Simulation summary

Q: What does RPBE//rev-vdW-DF2 give for the reaction Ru(C2H5)Cp(CO)2* + H* → RuCp(CO)2* + C2H6* on Ru(10-15) (remark: a much lower path may exist)?
A: The ETS − EIS, with the reactants adsorbed separately as the initial state is 1.09 eV.

Task: estimate the PBEsol result for B33 ZrNi [Cmcm] (r2SCAN structure, axes a < c < b) (remark: the lattice has imaginary phonons at 295 K in one or more functionals).
Answer: ballistic conductance per unit area across the (001) plane 0.417 ×10¹⁵ S/m², ballistic conductance per unit area across the (100) plane 0.545 ×10¹⁵ S/m², ballistic conductance per unit area across the (010) plane 0.483 ×10¹⁵ S/m², ballistic conductance per unit area across the (110) plane 0.544 ×10¹⁵ S/m², ballistic conductance per unit area across the (101) plane 0.531 ×10¹⁵ S/m² and ballistic conductance per unit area across the (011) plane 0.425 ×10¹⁵ S/m²

Q: What does rev-vdW-DF2//r2SCAN+rVV10 give for MoCl5 adsorbed on a full inhibitor layer of thiophene (bound by thiophene → C4H3S* + ½ H2; 3.9 per nm²) on clean TiN(100) surface (1.78 nm² cell) (remark: not checked against measurements)?
A: The non-dissociative adsorption energy (negative if bound) is -2.12 eV.

Q: What does r2SCAN ΔSCF on r2SCAN+rVV10 geometries give for a C atom (in C5H9O2; bonded to H and 2 C) of reacted acetylacetone (enol) (turned into C5H9O2 (with H from the slab, on Si)) on H-terminated Si(100)-(2×1) (one H per dimer atom) (coverage 0.85 per nm²) (remark: not checked against measurements; other products may be lower)?
A: The C 1s core-level shift with respect to the C bound to H and 2 C atoms in gaseous Hacac is -1.81 eV, the initial-state part of the C 1s shift (relative to C bonded to H and 2 C in gaseous Hacac) is -0.26 eV and the final-state (screening) part of the C 1s shift (relative to C bonded to H and 2 C in gaseous Hacac) is -1.55 eV.

Q: What does r2SCAN+rVV10 give for a freestanding (011)-oriented Hf0.5Zr0.5O2 thin film 8 cation layers thick, cut from the ferroelectric orthorhombic Pca2_1 phase (polar axis c, Hf and Zr in alternate planes, with 1 H2O taken up on each face and 1 × (H⁺ taken off on the positive face and H⁺ added on the negative face) per 37 Å² cell) (remark: not checked against measurements; sensitive to the arrangement of H)?
A: The vacuum-level shift on going from the negatively to the positively polarised face is 0.26 eV.

Q: What does ωB97X-D3(BJ) give for the abstraction TiF4(g) + SiH3(g) → TiF3(g) + SiH3F(g)?
A: The Δ‡S at 298 K and 1 bar (doublet PES, referenced to separated reactants) is -125.1 J/(mol K) and the zero-point energy of the doublet transition state relative to the separated reactants is 7.0 kJ mol⁻¹.

Q: What does r2SCAN + T-matrix and Boltzmann transport give for Mg incorporated on the Be sublattice in wurtzite beryllium monoxide [P63mc, #186] (charge -2, no free-carrier scattering, 1e20 defects/cm³) (remark: this method missed its lab check on dopants that give free carriers; the defect's scattering is probably a little low)?
A: The average defect scattering rate of 3 THz phonons from the force-constant difference alone is 150 ns⁻¹, the average defect scattering rate of 4 THz phonons from the force-constant difference alone is 400 ns⁻¹, the average defect scattering rate of 6 THz phonons from the force-constant difference alone is 100 ns⁻¹, the average defect scattering rate of 8 THz phonons from the force-constant difference alone is 210 ns⁻¹, the average defect scattering rate of 12 THz phonons from the force-constant difference alone is 230 ns⁻¹ and the average defect scattering rate of 16 THz phonons from the force-constant difference alone is 240 ns⁻¹.

Task: estimate the PBEsol on r2SCAN+rVV10 geometries result for a t-ZrO2 (101) slab in vacuum (P42/nmc, 4 cation layers) (indexed on a 3.6 × 3.6 × 5.2 Å cell, bare) (remark: not checked against measurements).
Answer: E_surf (mean of both faces) 1.19 J m⁻², ΔE_tot w.r.t. the bulk P21/c phase 500.3 meV per cation, energy of the parent bulk crystal relative to the bulk monoclinic (P21/c) phase 78.7 meV per cation and unsigned vacuum potential jump ΔV_vac between opposite faces 0.00 eV

Task: estimate the rev-vdW-DF2 result for AlHI adsorbed on IrAl(110) exposing both Al and Ir atoms (remark: this method missed its lab check; a bond is so stretched that an adsorbate may be little more than its pieces; some starts fell apart, so it may be short-lived).
Answer: formation energy using bulk aluminum and the gas-phase HI molecule as references -3.38 eV

Task: estimate the ωB97M-V/SMD//B3LYP-D4 result for the aqueous cleavage of the Si-O bond of Si(OH)F2-OSiH3 (a cluster model of SiO2) by OH⁻ with N(CH3)4⁺ (3 further explicit waters, etchant at 1 mol/L, its parts already together, associative path) (remark: this method missed its lab check).
Answer: largest free energy barrier at 25 °C measured from the reactants or any preceding minimum 59.1 kJ mol⁻¹ and base-10 logarithm of the per-bond Eyring rate in s⁻¹ at 25 °C and a pre-associated etchant concentration of 1 mol L⁻¹ 2.4

Task: estimate the r2SCAN + T-matrix and Boltzmann transport result for a vacancy on the O sublattice of wurtzite zinc monoxide [P63mc, #186] (neutral, 1e20 defects/cm³) (remark: this method missed its lab check; a lower structure may have been missed; this charge state may not be the stable one).
Answer: lattice thermal conductivity perpendicular to the c axis at room temperature 32.1 W m-1 K-1 and κL ∥ c at room temperature 35.8 W m-1 K-1

Task: estimate the PBEsol result for anatase-phase TiO2 with 2 Al substituted for Ti and 1 O atom removed in a cell of 8 formula units (lowest arrangement found, (001) film at +2% biaxial strain, space group P-1, the ideal anatase cell's axes a ≤ b, single domain at 0 K and fixed strain) (remark: the same calculation in r2SCAN+rVV10 missed its lab check).
Answer: large-signal out-of-plane permittivity over ±1 MV/cm 16.3, P_ind normal to the film (E = 1 MV/cm) 1.35 μC cm⁻² and energy density ∫E dP on charging to 1 MV/cm along the surface normal 0.68 J/cm³

Q: What does optB88-vdW//rev-vdW-DF2 give for the surface reaction PH2_ads → PH_ads + H_ads on NiSi(010) terminated by both Ni and Si atoms (axis convention b < a < c) (remark: not checked against measurements)?
A: The ΔrE for separately adsorbed species is -0.57 eV.

Task: estimate the PBE0-D3(BJ)//ωB97X-D3(BJ) result for the gas-phase dissociative electron attachment e⁻ + MoCl4(OiPr) → MoCl3(OiPr)⁻ + Cl (remark: not checked against measurements).
Answer: thermodynamic threshold (T = 0 K) 0.17 eV

Q: What does LAK on r2SCAN geometries give for an O atom (bonded to 1 In and 3 Zn; 3.91 Å from the defect) at an O vacancy holding two H (charge +2; as one H on metal and a hydroxyl; the missing O was bonded to 2 In and 2 Zn; nearest metals In at 2.0 Å, Zn at 2.5 Å, In at 2.8 Å, Zn at 3.1 Å and Zn at 3.5 Å) in amorphous 1:1:2 indium-gallium-zinc oxide (remark: such values missed their lab check; a learned potential made the glass)?
A: The ¹⁷O QCC (C_Q) is -2.44 MHz.

Task: estimate the LAK ΔSCF on r2SCAN geometries result for an O atom (neighbours Zn at 1.91 Å (which has 4 O), Zn at 1.99 Å (5 O), In at 2.13 Å (5 O), Zn at 2.35 Å (5 O)) in amorphous 5:1:3 indium-gallium-zinc oxide (defect-free, quenched sample 2) (remark: not checked against measurements; a learned potential made the glass).
Answer: O 1s core-level binding energy shift relative to the O average in the defect-free film -0.21 eV